| compound | symmetry | functional | remark | energy of formation [eV/atom] | experiment |
|---|---|---|---|---|---|
| Zn₅Cd₂S₄Se₃ | R3m | SOGGA | doubtful: it includes the strain energy of another functional's geometry | -0.62 | - |
| As₃O₄I | P4/mmm | DFT (PBEsol) | - | -0.79 | - |
| Ir₃Nb₂Mg | P4/mmm | DFT (PBEsol) | - | -0.47 | - |
| MoTi₅ | P1̄ | DFT (r2SCAN) | - | -0.03 | - |
| In₇P₄As₂Sb | R3m | hybrid DFT (HSE06) | doubtful: it includes the strain energy of another functional's geometry | -0.30 | - |
| In₂Ni₃Ge | P6/mmm | OFR2 | - | -0.20 | - |
| SrCaAlNbO6 | F-43m | MACE-MPA-0 (machine-learned potential) | - | -3.08 | - |
| Ag₂B₂SeS₃ | P1 | DFT (PBEsol) | - | -0.20 | - |
| KTlIn2Cl4 | P2/m | DFT (PBEsol) | - | -1.12 | - |
| Mg3Sr | Fm-3m | DFT (PBEsol) | - | -0.03 | - |
| In₂CdSiAs₃P | Cm | r²SCAN+rVV10 | - | -0.28 | - |
| WTa₂Ti | P4/mmm | RPA@r²SCAN | - | 0.04 | - |
| In₂Au₃AgY₂ | P4̄m2 | PET-MAD-S 1.6 (machine-learned potential) | - | -0.68 | - |
| AlTlBa₂O₅ | Imma | DFT (LDA) | doubtful: it includes the strain energy of another functional's geometry | -2.63 | - |
| CdPdMgBa | R3m | DFT (LDA) | - | -0.45 | - |
| MoZrN | P4/nmm | BLYP | - | -1.13 | - |
| ZrWC₂ | P6̄ | optB86b-vdW | - | -0.06 | - |
| CdCsP | P4/nmm | PET-MAD-S 1.6 (machine-learned potential) | - | -0.48 | - |
| ScGe₂TaO₈ | I4̄ | r²SCAN+D3(BJ)-ATM | - | -2.64 | - |
| SrMgC2O6 | R-3 | MACE-MPA-0 (machine-learned potential) | - | -2.34 | - |
| ScGeSb | P4/nmm | hybrid DFT (HSE06) | - | -0.55 | - |
| InSbSnS | R3m | DFT (PBEsol) | - | -0.20 | - |
| AlGaAsSb | Cc | LAK | doubtful: it includes the strain energy of another functional's geometry | -0.37 | - |
| Ti2MoCu | Fm-3m | PET-OMat-S (machine-learned potential) | - | -0.12 | - |
| CaO2 | Cmcm | hybrid DFT (HSE06) | - | -1.94 | CaO2 (I4/mmm): formation enthalpy = -157.5 kcal/mol |
| AlGa₅As₂Sb₄ | P3m1 | vdW-DF2 | doubtful: it includes the strain energy of another functional's geometry | -0.15 | - |
| ZnSiSbAs | I212121 | PET-MAD-S 1.6 (machine-learned potential) | - | -0.12 | - |
| Au2Zn | I4/mmm | DFT (r2SCAN) | - | -0.17 | - |
| Pd2P | Fm-3m | hybrid DFT (HSE06) | - | -0.53 | - |
| In2Ga5P3As4 | R3m | PET-OMAD-S (machine-learned potential) | - | -0.28 | - |
| Mn₃Al₂Hf | P4/mmm | DFT (LDA) | doubtful: it relaxed to a cell whose proportions differ from the given one's by over 8% | -0.15 | - |
| Ti₅S₂Se₆Te₂ | P3m1 | PET-OMat-S (machine-learned potential) | doubtful: it includes the strain energy of another functional's geometry | -1.06 | - |